First-principles data

compound, case, theory, result
"AlN (wurtzite), Y content 33.3% of cation sites", "(0001) film at -2% biaxial strain, one quasi-random Al32Y16N48 cell, uniform polarization reversal through the layered hexagonal structure", r2SCAN+rVV10, half the switched polarization along c 117.5 μC/cm²; mean displacement of the anion sublattice relative to the cation sublattice 1.230 Å; path-averaged Z* per anion -2.93 e
"GaN (wurtzite), Gd content 33.3% of cation sites", "(0001) film at +3% biaxial strain, one quasi-random Ga32Gd16N48 cell, uniform polarization reversal through the layered hexagonal structure", DFT-PBEsol, half the switched polarization along c 92.5 μC/cm²
wurtzite ZnO with Al on 12.5% of the cation sites and compensating vacancies on 6.25% of the cation sites, "stress-free, one quasi-random Zn39Al6O48 cell, uniform polarization reversal through the layered hexagonal structure", r2SCAN+rVV10, half the switched polarization along c 83.4 μC/cm²; mean displacement of the anion sublattice relative to the cation sublattice 1.193 Å; path-averaged Z* per anion -1.99 e